Simulation summary

[transition-state theory on HSE06-D3(BJ)//r²SCAN+rVV10 with a CCSD(T) cluster correction] (0001)-oriented beta-Si3N4 with surface concentrations of 6.0 NH2/nm2 and 6.0 NH/nm2, reaction N-SiH2(NHtBu)* + NH2 → N-SiH(NHtBu)* + NH3 (hydrogen abstraction by a radical; following N-H* + SiH2(NHtBu)2 → N-SiH2(NHtBu)* + tBuNH2; the grafted Si is bonded to one NH of the surface), cell area 1.50 nm² (remark: not checked against measurements): log10 of the pseudo-first-order rate constant (s⁻¹) for reaction of a free site with the gas at 1 Torr and 100 °C = 2.1, log10 of the pseudo-first-order rate constant (s⁻¹) for reaction of a free site with the gas at 1 Torr and 200 °C = 2.3, log10 of the pseudo-first-order rate constant (s⁻¹) for reaction of a free site with the gas at 1 Torr and 300 °C = 2.5, log10 of the pseudo-first-order rate constant (s⁻¹) for reaction of a free site with the gas at 1 Torr and 400 °C = 2.6, log10 of the rate constant (s⁻¹) for reaction from the adsorbed state at 100 °C = 9.2, log10 of the rate constant (s⁻¹) for reaction from the adsorbed state at 200 °C = 9.8
[r2SCAN meta-GGA] amorphous indium zinc oxide with an atomic In:Zn ratio of 1:5, Zn atom (bonded to 4 O; 3.60 Å from the defect) at an O vacancy holding two H (charge 0; as two H on metals; the missing O was bonded to 2 In and 2 Zn; nearest metals Zn at 1.9 Å, In at 2.2 Å, In at 2.5 Å, Zn at 2.7 Å and Zn at 3.6 Å) (remark: such values missed their lab check; a learned potential made the glass): ⁶⁷Zn C_Q = 13.3 MHz, EFG tensor asymmetry = 0.38
[r2SCAN meta-GGA] Cl replacing Si at the NiSi2(111)/α-quartz SiO2(0001) coincidence interface (Si-terminated NiSi2, O-terminated SiO2), lowest-energy site, one solute atom per 0.88 nm², 7:4 surface unit cell match, twist angle 19.1°, SiO2 strain 2.4% and 2.4% (remark: an idealized interface, with no sites tried inside the SiO2; the partner has distorted): nearest Si neighbor distance of the Cl solute = 2.21 angstrom, nearest Ni neighbor distance of the Cl solute = 2.40 angstrom, nearest O neighbor distance of the Cl solute = 2.83 angstrom, net atomic charge of the Cl solute (Bader) = -0.73 e, V_Vor(Cl solute) = 25.2 Å^3
[HSE06 hybrid DFT] ordered ZnSe0.25S0.75 in P-43m, substitutional carbon on the selenium site, ordered alloy: ZPL for capture of a valence-band hole (initial charge state -2) = 1.77 eV, reorganization energy for hole capture by the q = -2 defect = 0.58 eV, mean phonon energy E_ph for capture of a hole by the -2 charge state = 32 meV, lower limit on the Huang–Rhys factor for hole capture by a center of charge -2 = 18.0, classical energy barrier for hole capture by multiphonon emission at charge -2 = 0.62 eV, E_em (radiative h⁺ capture, initial charge -2) = 1.20 eV